Computed values

Formula & Space group & Functional & Static permittivity \\
\hline
Ti$_5$WO$_{13}$ & P-1 & HSE06 hybrid DFT & 54 \\